formula & system & functional & d_H–O (newly formed bond, final state) [Å] & d_S–Hf (newly formed bond, final state) [Å] \\
\hline
bare m-HfO2(-111) & reaction H2S → SH* + H* (dissociative adsorption), 1.31 nm² cell & r²SCAN+rVV10 & 0.99 & 2.56 \\